DFT results

Pca2_1 ZrO2 with 12.5 cat.% Y filling consecutive cation layers one by one along the a axis and compensating V_O on 3.12% of O sites, zero stress, Zr28Y4O62 supercell, homogeneous polarization switching via the tetragonal phase | HSE06 on r2SCAN+rVV10 geometries (remark: not checked against measurements; the polar phase is strongly distorted; includes an atom's hop to another site) | switching barrier: 14.4 meV per formula unit
HfO2 (Pca2₁), (111) film under -1% biaxial strain, lowest of the unconstrained polarization-reversal paths found, 32 f.u. reversed | r2SCAN (remark: not checked against measurements) | switching barrier: 42.0 meV per formula unit